DFT results

| Compound | Space group | Method | Remark | Formation energy [eV/atom] |
|---|---|---|---|---|
| Pb<sub>4</sub>CdSe<sub>2</sub>Te<sub>3</sub> | I4mm | DFT-PBEsol | - | -0.39 |
| K2NaP | P63/mmc | DFT-r2SCAN | - | -0.41 |
| MnZn<sub>3</sub>Te<sub>2</sub>Se<sub>2</sub> | Cmm2 | DFT-PBEsol | not the ground state | -0.37 |
| MgZn<sub>7</sub>Te<sub>8</sub> | I-42m | vdW-DF | doubtful: it includes the strain energy of another functional's geometry | -0.44 |